Computed values

amorphous HfO2 with 6.7 OH per nm², reaction [C4H9S]* + Ru(EtCp)2 → EtCp* + [C4H9S]Ru(EtCp) (Ru(EtCp)2 = bis(ethylcyclopentadienyl)ruthenium) at a full inhibitor layer of butanethiol (bound by BuSH + OH* → C4H9S* + H2O; 3.3 per nm²), less one molecule per cell,, 1.19 nm² cell, gas at 10 Pa by transition-state theory on ωB97M-V//r2SCAN+rVV10 (remark: not checked against measurements; a lower path may exist; from a constrained structure, not a true saddle; one patch of a glass that a learned potential made; the constraint may raise the top; the true top may be higher; with estimated vibrations) → log10 of the surface reaction rate constant relative to the adsorbed state, k in s⁻¹, T = 250 °C -26.2
am-InGaZnO4, In atom (with a share of the trapped electrons; neighbours O at 2.17, 2.28 and 2.34 Å; nearest metal In at 2.97 Å; 3.02 Å from the defect) at interstitial H (charge -1; as a hydroxyl; nearest metals Ga at 2.5 Å, Ga at 2.5 Å, Ga at 2.8 Å, Ga at 2.9 Å and In at 3.0 Å) by DFT-r2SCAN (remark: a learned potential made the glass; metals trap two of the electrons, and in HSE06 such forms are almost never as stable as charge +1; includes a lasting rearrangement of the glass) → defect-induced increase in the s-electron population of the atom's sphere 0.21
the reaction CH3OH* + O* → CH3O* + OH* on Mo(110) by harmonic transition-state theory on RPBE//rev-vdW-DF2 (remark: a lower minimum lies just before the saddle) → log10 of the forward rate constant in s⁻¹ at 200 °C, per site at unit coverages 9.0, log10 of the forward rate constant in s⁻¹ at 300 °C, per site at unit coverages 9.5, log10 of the forward rate constant in s⁻¹ at 400 °C, per site at unit coverages 9.9
a-In-Zn-O (cation ratio In:Zn = 2:1), In atom (bonded to 4 O and 1 H; to 5 O without the defect; 2.17 Å from the defect) at an O vacancy holding one H (charge +1; as H on metal; the missing O was bonded to 4 In; nearest metals In at 2.1 Å, In at 2.2 Å, In at 2.6 Å, In at 3.0 Å and In at 3.5 Å) by HSE06 on r2SCAN geometries (remark: such values missed their lab check, which had only other elements; a learned potential made the glass) → QCC C_Q for In-115 159 MHz
methylated a-SiO2 representing SiOCH, with surface densities of 2.8 nm⁻² for Si-CH3 and 1.4 nm⁻² for OH, TaCl5 adsorbed on a full inhibitor layer of (dimethylamino)trimethylsilane (bound by SiMe3(NMe2) + H* → SiC3H9* + C2H7N; 0.7 per nm²), 1.45 nm² cell by ωB97M-V//r2SCAN+rVV10 (remark: not checked against measurements; one patch of a glass that a learned potential made; the slab may have a lower form) → energy change on adsorption of the intact molecule (negative if bound) -0.59 eV
bare Pt(111), one impact of a neutral 6.8 eV Xe atom, incident at 30° from the normal, on a line that passes 0.61 Å from Pt at the top and 0.42 Å from Pt 2.3 Å below the top, slab at 0 K, at the moment of the greatest force on the projectile by r2SCAN+rVV10 on r2SCAN geometries (remark: not checked against measurements; one trajectory, not a mean) → potential energy relative to the slab at rest and the projectile at infinity 4.04 eV
third transition state in the aqueous cleavage of the Si-Si bond of SiH(SiH3)2-SiH3 (a cluster model of silicon) by water (helped by F⁻), 3 further explicit waters, etchant at 1 mol/L, associative path; at this point: 3 H transfers by ωB97M-V/SMD//B3LYP-D4 → net atomic charge of the silicon centre from intrinsic atomic orbitals 0.68 e, IAO charge on the leaving Si -0.04 e
the gas-phase dissociative ionization e⁻ + HCNH → HNC⁺ + H + 2 e⁻, parent molecule: iminomethyl radical by ωB97M-V//ωB97X-D3(BJ) (remark: not checked against measurements) → thermochemical threshold at 0 K 13.51 eV
interstitial H in a non-crystalline In-Ga-Zn mixed oxide (In:Ga:Zn = 1:3:2 by moles of metal), mean over 8 sites with 1 In + 1 Zn around the site, Fermi level at the conduction band minimum, against ½H2 by DFT-HSE06 (remark: a learned potential made the glass; not checked against measurements) → energy of formation at charge -1, taking only the hydride form for charge -1 0.91 eV
monoclinic ZrO2, N_O-Si_Zr associate, charge -1, on the O site with 4 Zr at 2.15 to 2.27 Å, atom: Zr with 6 O at 2.09 to 2.24 Å and 1 N at 2.28 Å, 2.3 Å from the defect by r2SCAN ΔSCF (remark: such values missed their lab check, which had only other elements) → Zr 3d core-level shift relative to the perfect crystal -0.43 eV, initial-state component of the zirconium 3d XPS chemical shift, referenced to the defect-free host -0.34 eV, core-hole screening component of the zirconium 3d XPS chemical shift vs. the defect-free crystal -0.09 eV
[1-210] symmetric tilt grain boundary with (20-21) boundary plane in hcp Ru by DFT-PBEsol (remark: the same calculation in r2SCAN missed its lab check) → grain-boundary energy, γ_GB 1.095 J m⁻²
β-phase Si3N4 (0001) surface functionalized with NH2 at 6.0 groups/nm² and NH at 6.0 groups/nm², etch step (*N)2(*NH)SiH + HF(g) + H2O(g) → (*N)2(*NH)SiF + H2(g) + H2O(g) (HF replacing H, with H2O as the proton's relay), 1.50 nm² cell by r2SCAN+rVV10 → highest occupied orbital energy of the initial slab on the absolute vacuum scale -4.33 eV, E_LUMO − E_vac of the slab before reaction -0.54 eV, out-of-plane dipole change per cell at the transition state (relative to the surface before reaction, positive outwards) -0.01 e Å
gas-phase dissociation Se(NMe2)(OH) → Se(OH) + NMe2 by B2GP-PLYP-D3(BJ)//ωB97X-D3(BJ) (remark: not checked against measurements) → BDE at 0 K 2.25 eV
clean (110) facet of W, reaction MoOCl4 → MoOCl3* + Cl* at a full inhibitor layer of aniline (bound by aniline → C6H6N* + ½ H2; 2.0 per nm²), less one molecule per cell,, 1.48 nm² cell, gas at 10 Pa by transition-state theory on r2SCAN+rVV10 (remark: not checked against measurements; the product can fall back, so it assumes a further step that takes 1 s; with estimated vibrations) → log10(r_net / s⁻¹) per site at 250 °C, competing reactions neglected 3.6, log10(r_net / s⁻¹) per site at 400 °C, competing reactions neglected 2.9, log10(r_net / s⁻¹) per site at 550 °C, competing reactions neglected 2.4
wurtzite Al0.67Sc0.33N alloyed with B at 16.7% of the cation sites, (0001) film at -2% biaxial strain, one quasi-random Al24Sc16B8N48 cell, single domain by DFT-PBEsol (remark: the same calculation in r2SCAN+rVV10 missed its lab check) → substrate-clamped piezoelectric constant d33,f in the out-of-plane direction 8.57 pm/V
Bi_Mo in free-standing monolayer 2H-MoS2 by r2SCAN+rVV10 (remark: such values missed their lab check) → ε(-/2-) − E_v 2.27 eV, E_c − ε(-/2-) -0.50 eV, defect level ε(-1/-2) with respect to the vacuum level -3.89 eV